{"formula": "SnS", "case": "sheet", "xc": "LDA", "effective mass of electrons [mₑ]": 0.95}
{"formula": "cubic KLaTi2O6 (potassium lanthanum titanium oxide)", "sg": "Fm-3m", "xc": "r²SCAN", "effective mass of electrons [mₑ]": 0.60}
{"formula": "cubic perovskite BaTiO3", "case": "6 GPa", "xc": "PBEsol", "effective mass of electrons [mₑ]": 0.57, "experimental value": "BaTiO3 (P4mm) at ambient pressure: electron mass = 6.5 m_e"}
{"formula": "monoclinic Al4SnO8 (aluminum tin oxide)", "sg": "C2/m", "case": "(001)-plane biaxial strain: +1.5%", "xc": "PBEsol", "effective mass of electrons [mₑ]": 0.39}
{"formula": "orthorhombic Ba2ZrTiO6 (barium zirconium titanium oxide)", "sg": "Amm2", "case": "+1% strain along [100], no Poisson relaxation", "xc": "LDA", "effective mass of electrons [mₑ]": 0.73}
{"formula": "trigonal ordered Ge0.125Si0.875C", "sg": "P3m1", "xc": "WC", "effective mass of electrons [mₑ]": 0.36}
{"formula": "calcite-type GaBO3", "sg": "R-3c", "case": "-1.5% strain along [1-100], no Poisson relaxation", "xc": "LDA", "effective mass of electrons [mₑ]": 0.65}
{"formula": "Al3PAs2", "sg": "Imm2", "case": "-1.5% uniaxial strain along [010]", "xc": "PBE", "effective mass of electrons [mₑ]": 0.33}